According to B3LYP-D4/C-PCM, the first transition state in the aqueous cleavage of the Sn-O bond of Sn(OH)3-OSn(OH)3 (a cluster model of SnO2) by HO2⁻ (keeping its O-O bond) (3 further explicit waters, etchant at 1 mol/L, a path on which the metal first binds the new group; at this point: Sn-O forms) has an angle between the forming bond and the leaving-group bond of 78 °.